Relaxed structures from a DFT study of the reaction SiH3CH3* → CH3* + SiH3* on Si-terminated C54-TiSi2(111) precovered with 10.3 Cl per nm²

They can include metastable forms and reference structures, such as a clean host or a free molecule. Learned potentials proposed many of the starting structures, and made any amorphous part.

A slab (Cl14Si48Ti24), relaxed in rev-vdW-DF2 with the first 30 atoms held:
86
Lattice="11.8869 0 0 -3.2621 11.4608 0 0 0 25" pbc="T T F"
Si 0.07 2.651 6
Si 6.014 2.651 6
Si 2.945 6.471 6
Si 8.889 6.471 6
Si -0.123 10.292 6
Si 5.82 10.292 6
Si 3.042 1.896 6.934
Si 8.986 1.896 6.934
Si -0.026 5.716 6.934
Si 5.917 5.716 6.934
Si 2.849 9.536 6.934
Si 8.792 9.536 6.934
Ti 5.072 0.384 7.256
Ti 11.016 0.384 7.256
Ti 2.004 4.204 7.256
Ti 7.947 4.204 7.256
Ti -1.065 8.024 7.256
Ti 4.879 8.024 7.256
Ti -0.968 3.448 8.19
Ti 4.975 3.448 8.19
Ti 1.907 7.269 8.19
Ti 7.85 7.269 8.19
Ti -1.162 11.089 8.19
Ti 4.782 11.089 8.19
Si 1.062 1.936 8.512
Si 7.005 1.936 8.512
Si 3.937 5.757 8.512
Si 9.88 5.757 8.512
Si 0.868 9.577 8.512
Si 6.812 9.577 8.512
Si 3.933 1.228 9.435
Si 9.944 1.216 9.44
Si 0.927 5.032 9.396
Si 6.9 5.037 9.426
Si -2.147 8.848 9.41
Si 3.771 8.853 9.448
Si -0.176 7.269 9.649
Si 5.777 7.267 9.644
Si 2.87 3.505 9.743
Si 8.866 3.47 9.706
Si 8.632 11.089 9.69
Si 2.653 11.172 9.665
Si -0.025 2.665 10.474
Si -0.262 10.274 10.551
Si 6.052 2.774 10.668
Si 2.797 6.518 10.661
Si 8.851 6.48 10.717
Si 5.82 10.343 10.673
Ti 7.717 8.738 10.947
Ti -1.059 4.929 10.986
Ti 4.834 5.041 10.987
Ti 1.989 1.116 11.116
Ti 8.018 1.193 11.134
Ti 1.771 8.79 11.235
Ti -1.204 8.007 11.806
Ti 4.785 8.081 11.79
Si 3.712 10.417 11.807
Ti 4.838 0.275 12.031
Ti 10.898 0.384 11.958
Ti 7.901 4.219 11.969
Si 6.789 6.409 11.965
Si 4.047 2.717 12.071
Si 0.708 6.427 12.097
Si -2.334 10.193 12.086
Si 9.892 2.773 12.177
Ti 2.087 4.261 12.203
Si 0.267 2.574 12.796
Si 6.717 1.623 13.191
Si 4.021 5.912 13.22
Si 0.202 9.553 13.212
Cl 6.771 8.194 13.348
Cl 2.789 0.336 13.434
Cl 3.061 7.98 13.517
Si 8.963 0.691 13.698
Si 8.83 5.474 13.889
Cl -1.996 7.327 14.072
Cl 8.517 10.826 14.074
Cl 3.22 3.188 14.232
Cl 6.599 3.494 14.157
Cl 0.993 5.615 14.175
Cl 5.625 0.413 14.588
Cl 5.194 10.429 14.815
Cl 4.788 5.982 15.172
Cl 9.482 1.965 15.302
Cl 0.464 9.281 15.276
Cl 8.559 5.278 15.942
